{"compound": "amorphous In-Zn-O with In:Zn = 1:1", "system": "O atom (bonded to 3 In and 1 Zn at 1.97 to 2.28 Å), defect-free, quenched sample 6", "method": "LAK on r2SCAN geometries", "remark": "such values missed their lab check; a learned potential made the glass", "quadrupole coupling C_Q of ¹⁷O [MHz]": -2.69}
{"compound": "wurtzite ZnO", "space_group": "P6_3mc", "system": "substitutional Pd impurity at the Zn site (PdZn), charge +2, spin 1, about C3v symmetry", "method": "DD-PBE0 on HSE06 geometries", "net spin on all the O atoms [electrons]": 1.02, "net spin on all the Pd atoms [electrons]": 0.93, "net spin on all the Zn atoms [electrons]": 0.05}
{"compound": "alpha-cristobalite SiO2 (101) surface carrying 4.9 × 10¹⁴ single silanols/cm²", "system": "band of the Hf-O stretch of O bonded to C and Hf (mixed with the rock of CH3 bonded to C; skeletal bend at CH bonded to two C and O; 2 modes per cell) at the reacting site after the step O-H* + Hf(OiPr)4 → O-Hf(OiPr)3* + iPrOH, 1.6 nm² cell", "method": "PBEsol", "remark": "such values missed their lab check in r2SCAN+rVV10; another conformer than in r2SCAN+rVV10; the product may have lower forms", "harmonic wavenumber (intensity-weighted mean) [cm-1]": 549}
{"compound": "reaction Ni(CH2CHCH2)(Cp)* → Ni(CH2CCH2)(Cp)* + H* on Si-terminated NiSi2(111) precovered with 5.2 I per nm²", "system": "1.15 nm² cell", "method": "optB88-vdW//rev-vdW-DF2", "remark": "the same calculation in rev-vdW-DF2 missed its lab check on clean surfaces' barriers; any barrier to entering the layer is left out", "energy of the transition state relative to the gas-phase reactant [eV]": -0.06}
{"compound": "HfSiO4", "space_group": "I41/amd", "system": "vanadium (V, which isn't a vacancy) on Hf's site, net spin 0 μB at charge +1 and 1 μB at charge 0", "method": "HISS + one-dimensional multiphonon theory with HSE06 coupling", "remark": "such values missed their lab check badly, and real capture can be far faster", "direct multiphonon capture cross-section at 300 K (hole capture at charge 0) [cm²]": 1.7e-16}
{"compound": "the reaction Ru(CH2CHCHCH2)(PhEt)* + O* → Ru(cyclo[C(CHCH3)CHCHCHCHCH])(CH2CHCHCH2)* + OH* on Ru(0001) precovered with 7.5 O per nm²", "system": "1.59 nm² cell, PhEt: ethylbenzene", "method": "harmonic transition-state theory on optB88-vdW//rev-vdW-DF2", "remark": "the same calculation in rev-vdW-DF2 missed its lab check on clean surfaces' barriers; an adsorbate's ring lies on the surface, and has nearly left its metal; an adsorbed state may be short-lived; the barrier may be far too high, as the path may not begin at the reactant's lowest pose; the barrier may be too low, as DFT didn't follow the whole path; may be too fast, as any rise to the separated fragments isn't counted", "log10 of the forward rate constant in s⁻¹ (200 °C, per site at unit coverages)": 0.2, "log10 of the forward rate constant in s⁻¹ (300 °C, per site at unit coverages)": 2.3, "log10 of the forward rate constant in s⁻¹ (400 °C, per site at unit coverages)": 3.9}
{"compound": "monoclinic HfO2(-111) with a hydroxylated surface: terminal OH 2.3 nm⁻², bridging OH 2.3 nm⁻², H2O 2.3 nm⁻²", "system": "reaction O-H* + SiH3(NiPr2) → O-SiH3* + HNiPr2 (first ligand exchange), 1.31 nm² cell", "method": "r2SCAN+rVV10", "length of the new Si-O bond in the product [Å]": 1.66}
{"compound": "adsorbate-free Ta(110)", "system": "reaction N2H4 → NHNH2* + H* (dissociative adsorption), 1.23 nm² cell", "method": "RPBE//r2SCAN+rVV10", "remark": "r2SCAN+rVV10 missed its lab check on barriers", "activation barrier (from the adsorbed state) [eV]": 0.46, "transition-state energy (relative to the separated reactants) [eV]": -0.48, "reverse barrier [eV]": 2.08}
{"compound": "gaseous InF3(NCMe)", "system": "name: (acetonitrile)trifluoroindium", "method": "binary-encounter-Bethe (BEB) theory on G0W0 levels//ωB97X-D3(BJ)", "remark": "this method missed its lab check", "peak total electron-impact ionization cross section [Å²]": 13.6}
{"compound": "adsorbate-free Pt(111)", "system": "surface Pt atom (bonded to 9 Pt, and to F of the adsorbate; 0.1 Å above the adsorbate-free surface's top heavy atom) beside adsorbed atomic F, coverage 0.94 per nm²", "method": "r2SCAN+rVV10", "shortest bond length Pt-Pt [Å]": 2.80, "longest bond length Pt-Pt [Å]": 2.81, "bond length Pt-F (to the adsorbate) [Å]": 1.95}
{"compound": "reaction AlH3(N(CH3)3)* → AlH3* + N(CH3)3* on Al-terminated γ-TiAl(110) precovered with 6.6 I per nm²", "system": "1.37 nm² cell", "method": "rev-vdW-DF2", "remark": "this method missed its lab check on clean surfaces' barriers; the surface itself rearranges; the layer rearranges into a higher form than its reference, and a lower one may exist; may include a further rebuilding of the surface; any barrier to entering the layer is left out; no saddle, and the path may rise further", "energy of the proposed path's top relative to the gas-phase reactant [eV]": 0.08}
{"compound": "ordered GeSe0.25S0.75", "space_group": "P-1", "system": "interstitial Ta atom (Ta_i), an ordered alloy", "method": "HSE06", "remark": "a lower state may be missing; spin-orbit coupling matters here, and is left out; less sure for a partly filled d or f shell; a charge may not be stable; an unsure finite-size correction; this method missed its lab check", "transition level above valence band (+5/+4) [eV]": 0.03, "transition level below conduction band (+5/+4) [eV]": 1.61}